| Formula | Case | Method | Bader atomic charge Q(In) of the reacting atom in the transition-state structure [e] | Bader atomic charge Q(C) of the reacting atom in the transition-state structure [e] |
|---|---|---|---|---|
| otherwise clean InN(101̄0) surface | reaction H2(g) + CH3* → H* + CH4(g) (exchange with a surface group; the molecule's H atom bonds to the surface group's C atom, and the rest of the molecule stays on the surface) at a surface In atom, a neighbouring N bears H, 1.61 nm² cell | r2SCAN+rVV10 | 1.56 | -0.40 |